## a-InGaZnO (In:Ga:Zn = 1:1:2), O atom (bonded to 1 In, 2 Ga and 1 Zn; 3.56 Å from the defect) at interstitial H (charge +1; as a hydroxyl; nearest metals Ga at 2.4 Å, Zn at 2.5 Å, Ga at 3.2 Å, In at 3.3 Å and In at 3.6 Å)
LAK on r2SCAN geometries results
remark: such values missed their lab check; a learned potential made the glass
electric quadrupole coupling constant C_Q of the O-17 nucleus: 2.06 MHz

## p(2×2)-O/Ir(111) (0.25 ML, fcc hollow), Cl atom (bonded to 2 Ir of the surface) of reacted SiCl4 (split into Cl3Si (on Ir and O) and Cl (on Ir)), coverage 0.98 × 10¹⁴ cm⁻²
r2SCAN+rVV10 results
remark: other products may be lower
adsorbate–surface Cl–Ir bond length: 2.44 Å
height z (z = 0 at the top heavy atom of the adsorbate-free surface): 0.8 Å